First-principles data

At the r²SCAN level, the (010) surface of Hf2NbWC4 in C2/m (6.3 Å film) shows a mean distance to the nearest neighbour of 2.092 Å, a distance between the film's outermost nuclei of 4.747 Å and a shortest distance between two atoms of 2.005 Å.

At the LDA level, a neutral vacant P site (Vac<sub>P</sub>) (site 1 of 2) in Ga<sub>3</sub>NP<sub>2</sub> in #146 (24-atom simulation cell) shows a calculated gap between filled and empty levels of 0.000 eV.

According to LDA, Si substituting for Au in AuIn2 in Fm-3m (1 in 8) has a density of states within about 0.4 eV of the Fermi level of 0.342 states/eV per atom.

At the optPBE-vdW level, a neutral vacant N site (Vac<sub>N</sub>) (site 5 of 8) in In<sub>3</sub>Al<sub>5</sub>N<sub>8</sub> in #8 (48-atom cell, chemical potentials of the pure elements) (remark: doubtful: it includes the strain energy of another functional's geometry) shows a defect formation energy of 1.94 eV.

According to PBEsol, a Sb dopant on a Sn site (Sb<sub>Sn</sub>) in a sheet of SnGeSe<sub>4</sub> (1 out of 4) (remark: doubtful) has a work function of 5.49 eV.

At the PBEsol level, the (010) surface of ScInGa2N4 in C2/m (6.3 Å film) shows an electron affinity of 4.11 eV.

At the HSEsol level, IrPd3Ge2Si2 in Pm shows a density of states within about 0.4 eV of the Fermi level of 0.190 states/eV per atom.

At the r²SCAN level, the (111) facet of PtGe<sub>2</sub> in #225 (10.4 Å slab) shows a work function of 4.47 eV.

According to SCAN, a neutral Al-on-Co antisite in CoAl5 in I4/mcm (24-atom cell) has a density of states within about 0.4 eV of the Fermi level of 0.335 states/eV per atom.

At the PBEsol level, a neutral Ta-on-W antisite in Ta3W2N5 in P-6m2 (40-atom cell) shows a density of states within about 0.4 eV of the Fermi level of 0.330 states/eV per atom.

At the PET-OMAD-S (machine-learned potential) level, TaMo<sub>3</sub> in #129 shows an energy of formation of -0.11 eV/atom.

At the OFR2 level, Hf2V2C3N in C2/m shows a density of states within about 0.4 eV of the Fermi level of 0.378 states/eV per atom.